Calculated properties

BaSrMgWO6 (P4/nmm) was studied in DFT-HSE06, where its calculated band gap equals 4.40 eV.
Ba3 K1 Pt8 (R3m) was studied in DFT-r2SCAN, where its calculated band gap equals 0.00 eV.
AgHg2GaSe4 (I-42m) was studied in HSE06+D3, where its calculated band gap equals 0.65 eV.
Eu1 H1 (Fm-3m) was studied in DFT-r2SCAN, where its calculated band gap equals 0.00 eV.
Within DFT-r2SCAN, Cu4 Rb1 S3 (P4/mmm) is found to have a calculated band gap of 0.00 eV.
LaSeS5 (P1) was studied in DFT-HSE06, where its calculated band gap equals 1.92 eV.
Within DFT-HSE06, Ni3 Se8 Ta2 (Pbam) is found to have a calculated band gap of 0.75 eV.
Lu1 Mo1 O4 (C2/c) was studied in DFT-HSE06, where its calculated band gap equals 1.49 eV.
Ba1 Ca2 F10 Sr2 (R-3m) was studied in DFT-HSE06, where its calculated band gap equals 8.76 eV.
Within r²SCANh, F8 O40 Ti7 Tl8 W8 Zr1 (Cm) is found to have a calculated band gap of 4.21 eV.
Within DFT-r2SCAN, Ni3 O8 (R-3) is found to have a calculated band gap of 0.00 eV.
B1 Ce1 Pt4 (P6/mmm) was studied in DFT-r2SCAN, where its calculated band gap equals 0.00 eV.
Within r²SCAN+rVV10, Cl2 Cs1 F1 (P4/mmm) is found to have a calculated band gap of 2.90 eV.
Within DFT-r2SCAN, Sr6Co5O15 (R32) is found to have a calculated band gap of 0.00 eV.
Bi3 Li1 O9 Si2 (P2$_{1}$/c) was studied in DFT-r2SCAN, where its calculated band gap equals 3.61 eV.
Within DD-RSH-CAM with spin-orbit coupling, Hg1 Rb6 Se4 (P6$_{3}$mc) is found to have a calculated band gap of 3.12 eV.
Within HSEsol, Cd16 Hg8 Mg8 Se31 Te1 (Cm) is found to have a calculated band gap of 1.50 eV.
Within HSE06 with spin-orbit coupling, AgBiO2 (P21/m) is found to have a calculated band gap of 2.24 eV.
Within DFT-r2SCAN, Nd1 O6 Ra2 Ta1 (Fm-3m) (remark: 4f levels left out) is found to have a calculated band gap of 3.95 eV.
Within G0W0 with spin-orbit coupling, Bi15 O24 Y1 (Pm) is found to have a calculated band gap of 2.69 eV.
Within DFT-HSE06, Al1 B1 Ca1 O4 (Ccc2) is found to have a calculated band gap of 6.59 eV.
magnesium orthotellurate (R-3) (start: r²SCAN) was studied in GW (G0W0@r²SCAN), where its calculated band gap equals 6.34 eV.
Within DFT-HSE06, Br4 Gd1 I2 Na3 (P2$_{1}$/c) is found to have a calculated band gap of 4.17 eV.
In1 Pt2 Tb1 (Pnma) was studied in DFT-r2SCAN (remark: 4f levels left out), where its calculated band gap equals 0.00 eV.